{"compound": "AlTa3N6", "space_group": "I41/amd", "method": "r2SCAN", "ρ_calc [g/cc]": 8.91, "signed distance to the hull of all other phases (positive above) [meV atom⁻¹]": 187, "crystal binding energy relative to isolated atoms [eV atom⁻¹]": 6.78}